Compound	Case	Theory	Remark	VBM-referenced vertical level of monoclinic HfO2, charge 0 to -1 [eV]	Ionic relaxation energy in charge state -1 after a vertical transition from charge state 0 [eV]	VBM-referenced vertical level of monoclinic HfO2, charge -1 to 0 [eV]	Ionic relaxation energy in charge state 0 after a vertical transition from charge state -1 [eV]	Configuration-coordinate difference ΔQ between the 0 and -1 charge states [amu^½ Å]
interstitial hydrogen close to the interface of m-HfO2(001) with amorphous SiO2	0.9 Å inside a-SiO2 from interface 1, coordinated by 1 O (q = +1) or 1 Si (q = -1)	hybrid DFT (HSE06)	one site in one model; a metastable level; the H stays a proton, with its electrons on the stack's own atoms; this method missed its lab check; includes rebonding	5.90	3.13	0.36	2.41	3.9